{"compound": "gaseous GeHEt3⁺", "system": "doublet, cation of: triethylgermane", "method": "ωB97X-D3(BJ)", "largest carbon–germanium–hydrogen bond angle [°]": 116}